Si-C bond of SiF3-C6H5 cleaved by water in aqueous solution (a cluster model of an as-made or plasma-treated low-k film), 3 further explicit waters, in pure water, associative path
functional: ωB97M-V/SMD//B3LYP-D4
remark: this method missed its lab check
gas-phase electronic part of the Gibbs energy barrier at 25 °C: 134.7 kJ/mol
continuum solvation part of the Gibbs energy barrier at 25 °C: -50.2 kJ/mol
zero-point part of the Gibbs energy barrier at 25 °C: -7.6 kJ/mol
thermal enthalpy part of the Gibbs energy barrier at 25 °C: 0.1 kJ/mol
entropic (-TΔS) part of the Gibbs energy barrier at 25 °C: 44.3 kJ/mol

aqueous-phase scission of the Si-O linkage by H2PO4⁻ in the Si(CH3)2(OH)-OSiH3 cluster representing an organosilicate low-κ dielectric, 3 further explicit waters, etchant at 1 mol/L, associative path
functional: ωB97M-V/SMD//B3LYP-D4
remark: this method missed its lab check
gas-phase electronic part of the Gibbs energy barrier at 25 °C: -31.2 kJ/mol
continuum solvation part of the Gibbs energy barrier at 25 °C: 70.0 kJ/mol
zero-point part of the Gibbs energy barrier at 25 °C: 2.8 kJ/mol
thermal enthalpy part of the Gibbs energy barrier at 25 °C: -2.2 kJ/mol
entropic (-TΔS) part of the Gibbs energy barrier at 25 °C: 59.4 kJ/mol

peroxyacetic acid/HF oxidation of the Ge-Ge bond in GeH(GeH3)2-GeH3, a cluster model of germanium, in water, 3 further explicit waters, etchant at 1 mol/L, its parts already together, one-step oxidation
functional: ωB97M-V/SMD//B3LYP-D4
remark: this method missed its lab check; B3LYP-D4 and ωB97M-V disagree, so the saddle may be misplaced; probably too high, as this functional overestimates saddles with a long O-O bond; ωB97M-V's barriers for Ge and SiGe are far above those from measured etch rates
gas-phase electronic part of the Gibbs energy barrier at 25 °C: 132.9 kJ/mol
continuum solvation part of the Gibbs energy barrier at 25 °C: -31.3 kJ/mol
zero-point part of the Gibbs energy barrier at 25 °C: -3.4 kJ/mol
thermal enthalpy part of the Gibbs energy barrier at 25 °C: 6.9 kJ/mol
entropic (-TΔS) part of the Gibbs energy barrier at 25 °C: 41.4 kJ/mol

OH⁻-induced Si–N bond scission at the SiF2-NH unit of the silicon nitride model ring SiF2NH(SiH2NH)3 in water, 3 further explicit waters, etchant at 1 mol/L, associative path
functional: ωB97M-V/SMD//B3LYP-D4
remark: this method missed its lab check; ωB97M-V's Si-N barriers are far below those from measured etch rates
gas-phase electronic part of the Gibbs energy barrier at 25 °C: 94.6 kJ/mol
continuum solvation part of the Gibbs energy barrier at 25 °C: -15.5 kJ/mol
zero-point part of the Gibbs energy barrier at 25 °C: -13.2 kJ/mol
thermal enthalpy part of the Gibbs energy barrier at 25 °C: 2.1 kJ/mol
entropic (-TΔS) part of the Gibbs energy barrier at 25 °C: -7.7 kJ/mol

aqueous H2O2 oxidation of Si–H in Si(SiH3)2F-H with F⁻ present, a cluster model of Si, 3 further explicit waters, etchant at 1 mol/L, its parts already together, multistep oxidation
functional: ωB97M-V/SMD//B3LYP-D4
remark: this method missed its lab check
gas-phase electronic part of the Gibbs energy barrier at 25 °C: 76.4 kJ/mol
continuum solvation part of the Gibbs energy barrier at 25 °C: 15.5 kJ/mol
zero-point part of the Gibbs energy barrier at 25 °C: -13.7 kJ/mol
thermal enthalpy part of the Gibbs energy barrier at 25 °C: -4.1 kJ/mol
entropic (-TΔS) part of the Gibbs energy barrier at 25 °C: 9.9 kJ/mol

Si–N bond cleavage in the silicon nitride cluster model Si(OH)2F-NHSiH3 by HF with H3PO4 in aqueous solution, 3 further explicit waters, etchant at 1 mol/L, its parts already together, associative path
functional: ωB97M-V/SMD//B3LYP-D4
remark: this method missed its lab check; ωB97M-V's Si-N barriers are far below those from measured etch rates
gas-phase electronic part of the Gibbs energy barrier at 25 °C: -73.7 kJ/mol
continuum solvation part of the Gibbs energy barrier at 25 °C: 40.8 kJ/mol
zero-point part of the Gibbs energy barrier at 25 °C: 21.2 kJ/mol
thermal enthalpy part of the Gibbs energy barrier at 25 °C: -6.3 kJ/mol
entropic (-TΔS) part of the Gibbs energy barrier at 25 °C: 68.6 kJ/mol

hydrolytic Mo–N bond scission by H2O in aqueous solution (oxidised molybdenum nitride surface modelled as a MoO2(OH)-NHMoO2OH cluster), 3 further explicit waters, in pure water, hydrolysis
functional: ωB97M-V/SMD//B3LYP-D4
remark: this method missed its lab check; the metal has fewer neighbors than in many solids, so may react far more easily than its film; the metal may hold too few waters; ωB97M-V's barriers on metals are below measured ones; forms with a further bridge, which can be much lower, were left out
gas-phase electronic part of the Gibbs energy barrier at 25 °C: -17.3 kJ/mol
continuum solvation part of the Gibbs energy barrier at 25 °C: 53.7 kJ/mol
zero-point part of the Gibbs energy barrier at 25 °C: -12.8 kJ/mol
thermal enthalpy part of the Gibbs energy barrier at 25 °C: -1.5 kJ/mol
entropic (-TΔS) part of the Gibbs energy barrier at 25 °C: 1.5 kJ/mol

cleavage of the Si–N bond of the silicon nitride cluster model Si(NH2)2(OH)-NHSiH3 by HF in aqueous solution, 1 further explicit water, etchant at 1 mol/L, associative path
functional: ωB97M-V/SMD//B3LYP-D4
remark: this method missed its lab check; probably overstates the barrier, as another protonated group would leave first; ωB97M-V's Si-N barriers are far below those from measured etch rates
gas-phase electronic part of the Gibbs energy barrier at 25 °C: 84.0 kJ/mol
continuum solvation part of the Gibbs energy barrier at 25 °C: -5.9 kJ/mol
zero-point part of the Gibbs energy barrier at 25 °C: -7.1 kJ/mol
thermal enthalpy part of the Gibbs energy barrier at 25 °C: -4.5 kJ/mol
entropic (-TΔS) part of the Gibbs energy barrier at 25 °C: 10.3 kJ/mol

oxidation of the Ge-Sn bond in the GeSn cluster model GeH2(OH)-SnH3 by aqueous peracetic acid, 3 further explicit waters, etchant at 1 mol/L, one-step oxidation
functional: ωB97M-V/SMD//B3LYP-D4
remark: this method missed its lab check
gas-phase electronic part of the Gibbs energy barrier at 25 °C: 103.5 kJ/mol
continuum solvation part of the Gibbs energy barrier at 25 °C: -29.5 kJ/mol
zero-point part of the Gibbs energy barrier at 25 °C: -5.3 kJ/mol
thermal enthalpy part of the Gibbs energy barrier at 25 °C: 5.9 kJ/mol
entropic (-TΔS) part of the Gibbs energy barrier at 25 °C: 39.7 kJ/mol

breaking of the Si-Si bond by HF2⁻ in aqueous solution (silicon below its native oxide modeled as the cluster Si(OSiH3)(SiH3)2-SiH3), 3 further explicit waters, etchant at 1 mol/L, associative path
functional: ωB97M-V/SMD//B3LYP-D4
remark: this method missed its lab check
gas-phase electronic part of the Gibbs energy barrier at 25 °C: -49.5 kJ/mol
continuum solvation part of the Gibbs energy barrier at 25 °C: 63.9 kJ/mol
zero-point part of the Gibbs energy barrier at 25 °C: 4.9 kJ/mol
thermal enthalpy part of the Gibbs energy barrier at 25 °C: 0.8 kJ/mol
entropic (-TΔS) part of the Gibbs energy barrier at 25 °C: 54.1 kJ/mol

wet-etch step in which aqueous F⁻ breaks the In-N bond of the InN cluster model InCl2(H2O)-NHIn(OH)2(H2O), 3 further explicit waters, etchant at 1 mol/L, a path on which the metal first binds the new group
functional: ωB97M-V/SMD//B3LYP-D4
remark: this method missed its lab check; the metal has fewer neighbors than in many solids, so may react far more easily than its film; the metal may hold too few waters; ωB97M-V's barriers on metals are below measured ones; forms with a further bridge, which can be much lower, were left out
gas-phase electronic part of the Gibbs energy barrier at 25 °C: 64.5 kJ/mol
continuum solvation part of the Gibbs energy barrier at 25 °C: 7.3 kJ/mol
zero-point part of the Gibbs energy barrier at 25 °C: -1.5 kJ/mol
thermal enthalpy part of the Gibbs energy barrier at 25 °C: -1.4 kJ/mol
entropic (-TΔS) part of the Gibbs energy barrier at 25 °C: 1.6 kJ/mol

the aqueous cleavage of the Ti-O bond of Ti(OH)3-OTi(OH)3 (a cluster model of TiO2) by HO2⁻ (keeping its O-O bond), 3 further explicit waters, etchant at 1 mol/L, a path on which the metal first binds the new group
functional: ωB97M-V/SMD//B3LYP-D4
remark: this method missed its lab check; the metal has fewer neighbors than in many solids, so may react far more easily than its film; the metal may hold too few waters; ωB97M-V's barriers on metals are below measured ones; forms with a further bridge, which can be much lower, were left out
gas-phase electronic part of the Gibbs energy barrier at 25 °C: 93.9 kJ/mol
continuum solvation part of the Gibbs energy barrier at 25 °C: -53.7 kJ/mol
zero-point part of the Gibbs energy barrier at 25 °C: -5.5 kJ/mol
thermal enthalpy part of the Gibbs energy barrier at 25 °C: 1.2 kJ/mol
entropic (-TΔS) part of the Gibbs energy barrier at 25 °C: -2.3 kJ/mol

the aqueous cleavage of the In-N bond of In(OH)2(H2O)-NH2 (a cluster model of InN) by acid hydrolysis with H3O⁺, 3 further explicit waters, etchant at 1 mol/L, hydrolysis
functional: ωB97M-V/SMD//B3LYP-D4
remark: this method missed its lab check; the metal has fewer neighbors than in many solids, so may react far more easily than its film; the metal may hold too few waters; ωB97M-V's barriers on metals are below measured ones
gas-phase electronic part of the Gibbs energy barrier at 25 °C: 39.3 kJ/mol
continuum solvation part of the Gibbs energy barrier at 25 °C: 17.7 kJ/mol
zero-point part of the Gibbs energy barrier at 25 °C: -2.1 kJ/mol
thermal enthalpy part of the Gibbs energy barrier at 25 °C: -0.7 kJ/mol
entropic (-TΔS) part of the Gibbs energy barrier at 25 °C: 1.1 kJ/mol

the aqueous cleavage of the Ge-Ge bond of Ge(GeH3)(OH)F-GeH3 (a cluster model of germanium) by OH⁻, 3 further explicit waters, etchant at 1 mol/L, associative path
functional: ωB97M-V/SMD//B3LYP-D4
remark: this method missed its lab check; ωB97M-V's barriers for Ge and SiGe are far above those from measured etch rates
gas-phase electronic part of the Gibbs energy barrier at 25 °C: 63.5 kJ/mol
continuum solvation part of the Gibbs energy barrier at 25 °C: 34.5 kJ/mol
zero-point part of the Gibbs energy barrier at 25 °C: -17.4 kJ/mol
thermal enthalpy part of the Gibbs energy barrier at 25 °C: -1.4 kJ/mol
entropic (-TΔS) part of the Gibbs energy barrier at 25 °C: 0.7 kJ/mol

aqueous cleavage of the Si-Si bond of Si(OH)-Si across the dimer of a nine-atom cage cut from Si(100) and capped with H (a cluster model of silicon) by F⁻, 3 further explicit waters, etchant at 1 mol/L, associative path
functional: ωB97M-V/SMD//B3LYP-D4
remark: this method missed its lab check
gas-phase electronic part of the Gibbs energy barrier at 25 °C: -126.3 kJ/mol
continuum solvation part of the Gibbs energy barrier at 25 °C: 110.4 kJ/mol
zero-point part of the Gibbs energy barrier at 25 °C: -4.4 kJ/mol
thermal enthalpy part of the Gibbs energy barrier at 25 °C: -1.7 kJ/mol

Si–Si bond cleavage by water in the Si cluster model Si(SiH3)F2-SiH3 in the aqueous phase, no further explicit waters, etchant at 1 mol/L, direct path with no adduct
functional: ωB97M-V/SMD//B3LYP-D4
remark: this method missed its lab check
gas-phase electronic part of the Gibbs energy barrier at 25 °C: 133.8 kJ/mol
continuum solvation part of the Gibbs energy barrier at 25 °C: -20.9 kJ/mol
zero-point part of the Gibbs energy barrier at 25 °C: -0.7 kJ/mol
thermal enthalpy part of the Gibbs energy barrier at 25 °C: -2.8 kJ/mol
entropic (-TΔS) part of the Gibbs energy barrier at 25 °C: 28.4 kJ/mol

the aqueous cleavage of the Si-H bond of SiH(NH2)2-H (a cluster model of hydrogen-rich nitride or polysilazane) by water, 3 further explicit waters, in pure water, associative path
functional: ωB97M-V/SMD//B3LYP-D4
remark: this method missed its lab check; another path, with a much lower barrier, may be taken instead
gas-phase electronic part of the Gibbs energy barrier at 25 °C: 45.5 kJ/mol
continuum solvation part of the Gibbs energy barrier at 25 °C: -16.8 kJ/mol
zero-point part of the Gibbs energy barrier at 25 °C: 1.9 kJ/mol
thermal enthalpy part of the Gibbs energy barrier at 25 °C: -1.8 kJ/mol
entropic (-TΔS) part of the Gibbs energy barrier at 25 °C: 42.4 kJ/mol

Si–O bond cleavage in Si(OH)3-OSiH3 (a cluster model of SiO2) by H3PO4 in aqueous solution, 2 further explicit waters, etchant at 1 mol/L, associative path
functional: ωB97M-V/SMD//B3LYP-D4
remark: this method missed its lab check
gas-phase electronic part of the Gibbs energy barrier at 25 °C: -1.6 kJ/mol
continuum solvation part of the Gibbs energy barrier at 25 °C: 1.3 kJ/mol
zero-point part of the Gibbs energy barrier at 25 °C: 6.1 kJ/mol
thermal enthalpy part of the Gibbs energy barrier at 25 °C: -4.0 kJ/mol
entropic (-TΔS) part of the Gibbs energy barrier at 25 °C: 62.5 kJ/mol